First-principles data

At the WC level, the (11-20) surface plane of Sr-Mg-Zn compound Sr2MgZn (R3m, no. 160) (7.1 Å thick) shows a calculated band gap of 0.00 eV. At the HSE06 level, the Mn-Co-In compound MnCo4In3 (C2/m, no. 12) shows a calculated band gap of 0.00 eV. According to HSE06, Al2In4P2SbAs3 (Pm, no. 6) has a calculated band gap of 0.51 eV. According to r2SCAN, the (11-20) surface of Sc4Pt3Ga (R-3m) (11.6 Å film) has a calculated band gap of 0.00 eV. At the HSE06 level, the (110) surface of La5AgIn4 (P4/mmm) (5.2 Å film) shows a calculated band gap of 0.00 eV. According to HSE06, the (100) surface of V5Au (Cmmm) (4.4 Å film) has a calculated band gap of 0.00 eV. According to PBEsol, the (110) surface plane of magnesium pyrovanadate (C2/m, no. 12) (10.1 Å thick) has a calculated band gap of 2.82 eV. According to r2SCAN+rVV10, the (010) surface plane of vanadium titanium oxide V2Ti2O7 (P-1, no. 2) (10.0 Å thick) has a calculated band gap of 0.41 eV. At the HSE06 level, the (001) surface plane of yttrium germanide YGe (I4_1/amd, no. 141) (21.3 Å thick) shows a calculated band gap of 0.00 eV. Experimentally, bulk YGe (Cmcm) has a band gap of 0 eV (metallic, no gap). According to HSE06, the (010) surface of Cs2AgCl7 (I4/mmm) (3.8 Å film) has a calculated band gap of 1.55 eV. At the r2SCAN level, a thin (101)-oriented layer of Cu-Al compound Cu2Al5 (around 8 Å in thickness) shows a calculated band gap of 0.00 eV. According to LDA, a free-standing 2D crystal of platinum nickel oxide Pt3NiO8 (R-3m, no. 166) (number of layers: 2) has a calculated band gap of 0.64 eV. According to r2SCAN, the Hf-Ta-Au compound Hf2TaAu (P4/mmm, no. 123) has a calculated band gap of 0.00 eV. According to GW (G0W0 from r2SCAN), RhTeBr (P3m1, no. 156) has a calculated band gap of 1.55 eV. According to HSE06, the K-Mg-Zn-Bi compound KMgZn3Bi3 (R3m, no. 160) has a calculated band gap of 0.00 eV. At the HISS level, the (010) surface plane of NiPt5GeSi2 (Amm2, no. 38) (11.5 Å thick) shows a calculated band gap of 0.00 eV.